{"formula": "α-cristobalite SiO2(101) with 4.9 single silanols per nm²", "case": "band of the rock of CH2 bonded to two C (the lower in wavenumber of 2 such; one mode per cell) at the reacting site after the step Ru(chd)(CO)3 → Ru(chd)(CO)2* + CO (chd = 1,3-cyclohexadiene), 1.6 nm² cell", "xc": "PBEsol", "remark": "not checked against measurements; the product may have lower forms", "IIR per cell (E ⊥ surface) [km/mol]": 1.1}
{"formula": "amorphous Ga-Zn-O with Ga:Zn = 1:2", "case": "O atom (bonded to 2 Ga and 2 Zn; 3.36 Å from the defect) at an O vacancy (charge 0; the missing O was bonded to 2 Ga and 1 Zn; nearest metals Zn at 1.5 Å, Ga at 1.9 Å, Ga at 2.4 Å, Zn at 3.2 Å and Zn at 3.4 Å)", "xc": "HSE06 on r2SCAN geometries", "remark": "such values missed their lab check; a learned potential made the glass; the sign means little, as η is near 1", "¹⁷O NMR quadrupolar coupling parameter C_Q [MHz]": 2.32}
{"formula": "TaAl3", "sg": "I4/mmm", "case": "D022 structure, in compression along [110], other stresses relaxed", "xc": "r2SCAN", "effective elastic modulus of the slowest sound wave at a compressive strain of 12% [GPa]": 36.9}
{"formula": "diffusion of the interstitial F along the (112)[1-10] symmetric tilt grain boundary in C11b WSi2", "xc": "RPBE", "remark": "not checked against measurements", "segregation energy referenced to the identical defect in bulk WSi₂ (negative values favor segregation) [eV]": -3.23}
{"formula": "C on an interfacial Si site (coherent interface, C54 TiSi₂(001) / O-terminated α-quartz SiO₂(0001))", "case": "one solute per 0.59 nm² of interface, 1:1 surface-cell match, rotation angle 0.1°, SiO₂ under -2.9% and -3.4% in-plane strain, a shortest, c longest", "xc": "PBEsol", "remark": "not checked against measurements; an idealized interface, with no sites tried inside the SiO2; the solute relaxes over 1 Å off that site", "segregation energy from its most stable form, off the lattice sites beside an empty Si site, in bulk TiSi2 (negative if bound) (most stable site) [eV]": -2.86}
{"formula": "a shorted capacitor of polar (Pca21) Hf0.5Zr0.5O2 (001) between Si-ended CoSi2(001) electrodes", "case": "8 cation planes thick, ordered alloy, fluorite-type CoSi2 strained to fit the film, abrupt single-domain model, polarization counted from cubic fluorite, with 1/2 O removed for each outermost cation at its top interface, polarized toward the top interface", "xc": "PBEsol on r2SCAN+rVV10 geometries", "remark": "not checked against measurements; the electrode is strained by up to 5.1%", "through-thickness electric field in the film (positive along P, negative against it) [MV/cm]": -0.8}
{"formula": "antiparallel bilayer of Sb2Te3 sliding from AbCaB CbAcB to AbCaB AcBaC stacking", "case": "stacking order: bottom → top, anions: uppercase", "xc": "rev-vdW-DF2", "remark": "not checked against measurements", "fixed lattice constant (a = a_monolayer) [angstrom]": 4.275, "change in the vacuum-to-vacuum electric potential difference, top minus bottom [mV]": -111.8, "switchable P_2D (half the absolute change in vertical dipole per area) [pC/m]": 0.495, "C11 (2D, monolayer) [N/m]": 60.4, "C12 (2D, monolayer) [N/m]": 15.5}
{"formula": "oxygen vacancy near the interface of (0001)-oriented GaN with HfO₂", "case": "amorphous HfO₂ on GaN(0001) (Ga face), interface no. 1, 3.3 Å from the interface into the HfO₂, site with 4 Hf nearest neighbours", "xc": "HSE06", "remark": "one site in one model; one charge is only metastable; the glass itself may hold the carrier; not converged with the cell's size; this method missed its lab check; includes rebonding", "mass-weighted displacement ΔQ between charge states -1 and -2 [amu^½ Å]": 18.6}
{"formula": "monoclinic HfO₂(001) hydroxylated to 7.6 bridged OH groups/nm²", "case": "Cl atom (bonded to Hf, and to Hf of the surface) of intact adsorbed HfCl4, surface coverage 0.95 nm⁻²", "xc": "r2SCAN ΔSCF on r2SCAN+rVV10 geometries", "remark": "not checked against measurements; partly dissociated, with a bond stretched by over 18%", "Cl 2p3/2 binding energy minus that of Cl bonded to Hf in gaseous HfCl₄ [eV]": -2.81, "initial-state contribution to the chlorine 2p3/2 chemical shift from chlorine bonded to hafnium in HfCl₄ vapour [eV]": -1.51, "core-hole screening part of the Cl 2p3/2 CLS relative to Cl bonded to Hf in an isolated HfCl₄ molecule [eV]": -1.30}
{"formula": "ordered Mg₀.₅Zn₀.₅Se", "sg": "P4̄m2", "case": "Bi_Se, ordered phase of the alloy", "xc": "r2SCAN+rVV10", "remark": "this charge state isn't settled", "Q_Bader(Bi), q = +1 [e]": -0.43}
{"formula": "V_P near the interface of pseudomorphic In₀.₅Ga₀.₅P on GaAs(001)", "case": "d_int = 0.7 Å in In₀.₅Ga₀.₅P (interface #1), 1NN shell: 3 Ga, 1 In", "xc": "HSE06", "remark": "one site in one model", "total spin magnetization in charge state +2 [μB]": 1, "shortest Ga-In internuclear distance across the vacancy with the defect in charge state +2 [angstrom]": 4.12, "max. Hirshfeld spin per atom (In, q = +2) [μB]": 0.36}
{"formula": "bcc-Mo Σ5 (001) twist grain boundary containing Cu", "case": "replacing Mo, 1.01 solute atoms per nm²", "xc": "PBEsol + Landauer transport", "remark": "the same calculation in r2SCAN missed its lab check on pure metals' clean boundaries; may not be converged", "solute-induced increase in specific grain boundary resistance [fΩ m²]": 0, "AR [fΩ m²]": 1.07, "mean reflection coefficient for electrons [%]": 57.6, "Landauer conductance per unit area [×10¹⁵ S/m²]": 0.5401}
{"formula": "TiSi", "sg": "Pnma", "case": "Heᵢ diffusion, at 1 bar He, parallel to [010] (fastest direction), dilute-solution model ignoring compound formation", "xc": "PBEsol + harmonic transition-state theory on rescaled r2SCAN geometries and vibrations", "remark": "not checked against measurements", "log10 permeability in atoms/(m·s) at 100 °C": -39.1, "log10 permeability in atoms/(m·s) at 400 °C": -14.7, "log10 permeability in atoms/(m·s) at 800 °C": -3.3}
{"formula": "clean GaN(101̄0) slab", "case": "band of the symmetric Ga-N stretch of N bonded to three Ga and Hf (mixed with the skeletal bend at Ga bonded to four N; 2 modes per cell) at the reacting site after the step Hf(NMe2)4 → Hf(NMe2)3* + NMe2*, simulation cell of 1.0 nm²", "xc": "rev-vdW-DF2", "remark": "the product may have lower forms", "intensity-weighted band center in the harmonic approximation [cm⁻¹]": 429}
{"formula": "hydrogen-terminated germanium (110) with one Ge-H bond per top-layer atom", "case": "etch step (*Ge)(*GeH)2Ge(NH2) + HCl(g) → (*Ge)(*GeH)GeCl(NH2) + *GeH2 (HCl breaking the Ge-Ge chain bond), in-plane cell area of 1.36 nm²", "xc": "r2SCAN+rVV10", "d(Ge–Cl) of the new bond in the product [angstrom]": 2.24, "d(Ge–H) of the new bond in the product [angstrom]": 1.54}
{"formula": "bare θ-TaN(0001), ending in Ta", "case": "ordered monolayer of the amine C4H11N (R-NH2 → RNH2*, R = butyl)", "xc": "rev-vdW-DF2", "remark": "this kind of calculation missed its lab check", "packing density with the lowest energy per molecule among 3.84, 4.48 and 5.38 [molecules/nm²]": 3.84}